Calculated properties

Crystal	Space group	Theory	Volume [Å³ per atom]
BeZn5O6	P31m	PET-OMat-S (machine-learned potential)	11.3
intermetallic Pd3Bi	Pmmn	GGA-PBEsol	16.9
CsLiZnSe2 (cesium lithium zinc selenide)	I-4m2	PET-OMat-S (machine-learned potential)	26.8
intermetallic Ag2Zn3Al3	R32	LDA	15.1